[r2SCAN+rVV10] bare wurtzite ZnO(10-10) surface, C atom (in C5H7O2; bonded to O and 2 C; one of 2 alike) of reacted acetylacetone (enol) (split into C5H7O2 (on Zn) and H (on O)), surface coverage 0.75 nm⁻² (remark: other products may be lower): bond length d(C-O) = 1.28 angstrom, smallest bond length d(C–C) = 1.40 angstrom, longest C–C bond = 1.49 angstrom, z − z(top heavy atom of the adsorbate-free surface) = 2.5 angstrom
[r2SCAN+rVV10] bare Al(111), C atom (in CO; bonded to O, and to 3 Al of the surface) of the adsorbed product of the step Co(C5H5)(CO)* → Co(C5H5)* + CO* (earlier: CoCp(CO)2 dissociates at its bond to CO), coverage 0.91 per nm² (remark: the product may have lower forms): bond length d(C-O) = 1.21 angstrom, minimum adsorbate–substrate bond length d(C–Al) = 2.10 angstrom, max. C-Al bond length (adsorbate-substrate) = 2.30 angstrom, z − z(top heavy atom of the adsorbate-free surface) = 1.4 angstrom
[r2SCAN+rVV10] 0.5 ML O(3-fold hollow)/Mo(110)-(2×1), C atom (bonded to O and Ru, and to 3 Mo of the surface; one of 2 alike) of intact adsorbed tricarbonyl(1,3-cyclohexadiene)ruthenium, surface coverage 0.89 nm⁻² (remark: a bond of the surface opens): bond length d(C-O) = 1.33 angstrom, bond length d(C-Ru) = 1.97 angstrom, minimum adsorbate–substrate bond length d(C–Mo) = 2.13 angstrom, max. C-Mo bond length (adsorbate-substrate) = 2.46 angstrom, z − z(top heavy atom of the adsorbate-free surface) = 0.3 angstrom
[r2SCAN+rVV10] (111) facet of MgO, hydroxylated to 13.1 bridging OH per nm², C atom (in C5H7O2, which has no bond to the surface; bonded to O and 2 C; one of 2 alike) of reacted acetylacetone (enol) (split into C5H7O2 (with no bond to the surface) and H (on O)), surface coverage 1.09 nm⁻² (remark: other products may be lower): bond length d(C-O) = 1.26 angstrom, smallest bond length d(C–C) = 1.41 angstrom, longest C–C bond = 1.51 angstrom, z − z(top heavy atom of the adsorbate-free surface) = 3.1 angstrom
[r2SCAN+rVV10] bare Cu(111), C atom (bonded to O and 3 C; one of 4 alike) of intact adsorbed Hf(OtBu)4, coverage 0.67 per nm²: bond length d(C-O) = 1.42 angstrom, smallest bond length d(C–C) = 1.52 angstrom, longest C–C bond = 1.53 angstrom, z − z(top heavy atom of the adsorbate-free surface) = 4.3 angstrom
[r2SCAN+rVV10] Ir(111) with a quarter monolayer of O adsorbed at fcc hollows in a (2×2) pattern, C atom (bonded to O and 3 C) of intact adsorbed tBuOH, surface coverage 0.98 nm⁻²: bond length d(C-O) = 1.48 angstrom, smallest bond length d(C–C) = 1.51 angstrom, longest C–C bond = 1.52 angstrom, z − z(top heavy atom of the adsorbate-free surface) = 2.3 angstrom
[r2SCAN+rVV10] hydroxyl-terminated α-Al2O3(0001) at a bridging OH coverage of 15.3 nm⁻², C atom (in C2CoO2; bonded to O and Co; one of 2 alike) of the adsorbed product of the step O-H* + CoCp(CO)2 → O-Co(CO)2* + CpH, surface coverage 0.73 nm⁻² (remark: the product may have lower forms): bond length d(C-O) = 1.15 angstrom, bond length d(C-Co) = 1.72 angstrom, z − z(top heavy atom of the adsorbate-free surface) = 2.7 angstrom